MACE-MPA-0+D3(BJ) (machine-learned potential) gives Hf₂O₈SiTi [No. 119] a volume per atom of 12 Å³/atom.

PBEsol gives a thin film exposing the (0001) face of N₄Si₃ (about 7 Å thick, with Sb for the outermost N) an ionization potential (IP) of 5.3 eV.

Experimentally, AlMn2V (Fm-3m) has an ordered moment of 1.5 μB (L21, for Mn, 298 K, neutron powder diffraction). PW91 predicts that Heusler AlMn₂V [No. 225] (remark: doubtful) has a density of electronic states g(E) within roughly 0.4 eV on either side of the Fermi level of 0.727 states/eV per atom and a largest local magnetic moment (spin contribution) of 1.279 Bohr magnetons.

SevenNet-0 (machine-learned potential) gives the (110) surface of zinc-blende SiGe [F-43m] (6.0 Å film, hydrogen-capped) a surface energy referenced to the bulk and molecular H₂ of 0.132 J m-2.

PBE gives a V_C⁰ center in CGe₄Sn [No. 156] (24-atom cell, from the pure elements) an E_f of -2.4 eV.

LDA gives Pd substituting for Co in YCoGa5 [P4/mmm] (1 in 4) a density of electronic states g(E) within roughly 0.4 eV on either side of the Fermi level of 0.359 states/eV per atom.

PBEsol gives a neutral Al vacancy (next to 6 Al, 2 Ni and 4 W) in W2NiAl5 [P4/mmm] (32-atom cell) a largest local magnetic moment (spin contribution) of 0.001 Bohr magnetons.

PBE predicts that BiSb (11-20) [No. 160] (6.7 Å film) has an EA of 4.3 eV.

PBE gives an As_Ge center (site 5 of 5) in Ge₅Si₃ [No. 156] (1 in 20) a unit-cell parameter a of 4.002 angstrom, a unit-cell parameter c of 13.05 angstrom, an average of the 4 shortest interatomic distances from the doping site of 2.505 angstrom and an atomic volume change ΔΩ/Ω0 of 0.538 %.

r²SCAN predicts that fluorite-type CoSi₂ (110) [No. 225] (5.6 Å film) has a γ_surf of 1.9 J m-2.

HSE06@PBE predicts that a thin film exposing the (10-10) face of AsIn (about 8 Å thick, with P for the outermost As) has an ionization potential (IP) of 5.6 eV.

PBE predicts that GaInO₃ (0001) [No. 148] (19.1 Å film) has an EA of 4.5 eV.

LDA gives a neutral O vacancy (site 2 of 5) in AlPb2TaO6 [Pmm2] (40-atom cell, from the pure elements) (remark: doubtful: it includes the strain energy of another functional's geometry) an E_f of 5.7 eV.

GLLB-SC predicts that C₂FeN₂Te₂ [No. 12] has a theoretical minimum vertical band gap of 1.699 eV.

r2SCAN+rVV10 predicts that L12 Fe₃Pd (111) [No. 221] (4.2 Å film) (remark: doubtful: it includes the strain energy of another functional's geometry) has a γ_surf of 2.3 J m-2.

r2SCAN+SOC gives a 2D sheet of Se₆TaTi₂ [No. 12] (2 layers) a density of electronic states g(E) within roughly 0.2 eV on either side of the Fermi level of 0.424 states/eV per atom.

PBEsol predicts that a (001) film of CoFe (about 8 Å thick ({110} on the underlying cubic axes), with Mn for the outermost Fe) has a spin polarisation near the Fermi level of -13.06 % and a largest local magnetic moment (spin contribution) of 2.491 Bohr magnetons.

PBEsol predicts that Ge₃SiTi₂ (100) [No. 5] (6.4 Å film) has a ⟨dNN⟩ of 2.564 angstrom, a distance between the top and bottom atomic planes of the slab of 4.563 angstrom and a smallest interatomic separation of 2.509 angstrom.

SevenNet-0 (machine-learned potential) gives Li₂NbO₆Ta [No. 146] an E_f of -2.6 eV/atom.

PBE predicts that alpha-CTa₂ [No. 164] has a density of electronic states g(E) within roughly 0.2 eV on either side of the Fermi level of 0.239 states/eV per atom and a Fermi velocity averaged over the Fermi surface of 4.060 10⁵ m/s.

PBE gives diamond cubic Si (111) (12.6 Å film, hydrogen-capped) a surface energy referenced to the bulk and molecular H₂ of 0.110 J m-2.

PBE+D3(BJ) predicts that a Sn_Sb center in BiSbSe₃ [No. 160] (1 in 7) has a unit-cell parameter a of 4.080 angstrom, a unit-cell parameter c of 28.37 angstrom, an average of the 6 shortest interatomic distances from the doping site of 2.911 angstrom and an atomic volume change ΔΩ/Ω0 of -0.333 %.

PBE predicts that Br₁₂Cs₃Pb₄Tl [No. 6] (remark: doubtful) has a mh* (harmonic average over directions) of 3.102 m₀.

LDA+SOC gives rutile WO2 [P42/mnm] a density of electronic states g(E) within roughly 0.2 eV on either side of the Fermi level of 0.274 states/eV per atom.